Calculated properties

| Formula | Space group | System | Theory | Result |
|---|---|---|---|---|
| Sr2MoAgO6 | C2/m | - | r2SCAN | density 5.846 g/cm³; lattice constant b 5.771 Å; lattice constant c 5.940 Å; β of the conventional cell 126.1 °; mean distance from the Sr site to its 12 nearest neighbours 2.904 Å |
| Heusler MnCo₂Sn | - | +2% uniaxial strain along [110] | PBEsol | density 9.347 g/cm³; mean distance to the nearest neighbour 2.544 Å; shortest distance from Mn to its first shell of neighbours 2.542 Å; longest distance from Mn to its first shell of neighbours 2.583 Å; mean transverse strain -0.564 % |
| ordered ScTa₀.₅Nb₀.₅N₂O | Pm, monoclinic | - | HSE06 | density 6.241 g/cm³; mean distance to the nearest neighbour 1.989 Å; lattice constant a 5.703 Å; lattice constant b 3.402 Å; lattice constant c 6.215 Å; β of the conventional cell 94.45 ° |
| MgSn₄S₂Te₃ | I4/mmm, tetragonal | - | r2SCAN | density 5.534 g/cm³; mean distance to the nearest neighbour 2.915 Å; lattice constant a 4.322 Å; lattice constant c 30.39 Å; mean distance from the Mg site to its 6 nearest neighbours 2.933 Å |
| ordered AuAl₀.₅Ga₀.₅S₀.₅Se₁.₅ | P1, triclinic | - | r2SCAN | density 6.588 g/cm³; mean distance to the nearest neighbour 2.364 Å; lattice constant a 6.314 Å; lattice constant b 6.339 Å; lattice constant c 6.456 Å; mean distance from the Au site to its 4 nearest neighbours 2.764 Å |
| Ta4Pt3 | P6/mmm | - | r2SCAN | density 18.50 g/cm³; mean distance to the nearest neighbour 2.645 Å; lattice constant a 5.179 Å; lattice constant c 5.057 Å; mean distance from the Pt site to its 12 nearest neighbours 2.810 Å |
| TaNb5C6 | R32 | - | r2SCAN | density 7.552 g/cm³; mean distance to the nearest neighbour 2.133 Å; lattice constant a 6.408 Å; lattice constant c 13.31 Å; mean distance from the C site to its 4 nearest neighbours 2.156 Å |
| Ag₂AuSn | P4/mmm, tetragonal | - | PBEsol | density 12.08 g/cm³; mean distance to the nearest neighbour 2.915 Å; lattice constant a 4.123 Å; lattice constant c 4.298 Å; mean distance from the Ag site to its 12 nearest neighbours 2.957 Å |
| MgHg₅Se₆ | R32, rhombohedral | - | r2SCAN | density 7.172 g/cm³; mean distance to the nearest neighbour 2.620 Å; lattice constant a 7.807 Å; lattice constant c 19.75 Å; mean distance from the Hg site to its 5 nearest neighbours 2.932 Å |
| C₂₆H₈I₂F₁₄N₂O₄ | P-1, triclinic | - | r2SCAN+D3(BJ) | density 2.356 g/cm³; mean distance to the nearest neighbour 1.296 Å; lattice constant a 5.272 Å; mean distance from the I site to its first shell of neighbours 2.105 Å |
| CoPt₂PdSi₄ | Pm, monoclinic | - | PBEsol | density 9.994 g/cm³; mean distance to the nearest neighbour 2.351 Å; lattice constant a 5.419 Å; lattice constant b 3.465 Å; lattice constant c 5.910 Å; β of the conventional cell 90.45 ° |
| ordered Ti₄Mo₀.₅W₀.₅Ni₃ | I4/mmm, tetragonal | - | r2SCAN | density 7.516 g/cm³; mean distance to the nearest neighbour 2.615 Å; lattice constant a 4.402 Å; lattice constant c 23.15 Å; mean distance from the Ni site to its 14 nearest neighbours 2.792 Å |